Computed values

| Crystal | Case | Functional | Remark | Zn 2p3/2 binding energy (referenced to the vacuum level of the adsorbate-free surface, calibrated to one measured line) [eV] |
|---|---|---|---|---|
| hydroxylated wz-ZnO(0001) (5.6 μ-OH nm⁻²) | surface Zn atom (bonded to 3 O, and to O of the adsorbate; 1.4 Å below the adsorbate-free surface's top heavy atom) beside the adsorbed product of the step OH* + CF3COOH → O2CCF3* + H2O, coverage 0.92 per nm² | PBEsol ΔSCF on r2SCAN+rVV10 geometries | its lab check passed, but had no case like this; the slab has an unscreened polarization field; the slab's own field lowers the top's lines by roughly 0.2 eV against the substrate's; its calibration, in a metal, may not carry over; the product may have lower forms | 1024.22 |